wurtzite MgTe was studied in PET-OMAD-S (machine-learned potential), where its energy of formation equals -0.83 eV/atom. When it is measured, the formation enthalpy is -209.3 kJ/mol (wurtzite, 298 K).
The (100) surface plane of ordered In₀.₈Al₀.₂As in #119 (4.3 Å slab) was studied in DFT (PBEsol), where its electron affinity equals 3.70 eV.
Within DFT-LDA, the (100) surface plane of GeSi₂ in #12 (H-terminated 5.8 Å slab) is found to have an ionization energy of 4.96 eV.
The (010) surface plane of α-Ga (15.6 Å slab) was studied in r2SCAN meta-GGA (remark: doubtful: it includes the strain energy of another functional's geometry), where its surface energy equals 1.18 J/m2. Experiment gives Ga (Cmce) a mean surface energy of 0.77 J/m² (293 K).
Within DFT (PBE), the (111) surface plane of vacancy-ordered double perovskite Rb₂WCl₆ in #225 (11.4 Å slab) is found to have a work function of 3.96 eV.
Within PBE+D3(BJ), BiSbSeTe₂ in #160 is found to have a lattice constant a of 4.245 Å, a lattice constant c of 29.36 Å, a density of 7.230 g/cm³, a mean distance to the nearest neighbour of 2.981 Å and a mean spacing of the layers of 9.785 Å.
Within DFT (PBEsol), a (0001) film of Zr (≈13 Å thick, Zr → Ti substitution at the outermost Zr sites) is found to have a density of states within about 0.2 eV of the Fermi level of 1.362 states/eV per atom, a spin polarisation near the Fermi level of 5.45 % and a largest spin moment on one atom of 0.557 μB.
Within DFT-LDA, a sheet of Fe2AsI in P4mm (2 layers) is found to have a density of states within about 0.2 eV of the Fermi level of 0.641 states/eV per atom, a spin polarisation near the Fermi level of 5.60 % and a largest spin moment on one atom of 2.283 μB.
The (010) surface plane of PdAuSn₈ in #21 (5.8 Å slab) was studied in vdW-DF-cx, where its work function equals 4.11 eV.
Within r2SCAN meta-GGA, the (111) surface plane of vacancy-ordered double perovskite Cs₂SnCl₆ (12.4 Å slab) is found to have an ionization energy of 7.14 eV.
A neutral Cd-on-P antisite in Mg2CdPI2Cl in P4/mmm (28-atom cell) was studied in DFT (PBE), where its mean outward shift of the defect site's first shell of neighbours equals 0.365 Å and its largest shift of a host atom equals 0.416 Å.
KLuF₄ in #166 was studied in HSE06@PBE, where its calculated band gap equals 9.38 eV.